Simulation summary

In₂CuLa (Cmcm, no. 63)
functional: HISS
calculated band gap: 0.00 eV

TaWCo4 (P63mc), (10-10) surface, 4.0 Å film
functional: hybrid DFT (HSE06)
net magnetic moment: 1.23 μB/atom

AlYMg (101̄0) surface (P6₃/mmc, no. 194), slab thickness = 13.1 Å
functional: r²SCAN+SOC
calculated band gap: 0.00 eV

InGa5Sb6 (P1), neutral Ga-on-Sb antisite (site 3 of 6), 24-atom cell
functional: DFT (PBEsol)
mean outward shift of the defect site's first shell of neighbours: -0.156 Å
largest shift of a host atom: 0.227 Å

Sn₈Ni₇ (P2/m, no. 10), neutral missing Sn atom (next to 5 Ni and 1 Sn), 30-atom supercell
functional: r²SCAN+rVV10
density of states within about 0.4 eV of the Fermi level: 0.463 states/eV per atom

SrCrMn2F8 (Cmmm), (010) surface, 11.1 Å film
functional: PBEsol+DMFT
remark: not the ground state
largest lasting moment of a d shell in the paramagnet: 4.926 μB
largest instantaneous moment of a d shell: 4.933 μB

Ga₅Co₂Sr (Immm, no. 71)
functional: DFT (PBEsol)
bulk modulus: 74 GPa

SnFr₂I₄ (100) surface (I4/mmm, no. 139), slab thickness = 12.3 Å
functional: DFT (PBEsol)
ionization energy: 4.63 eV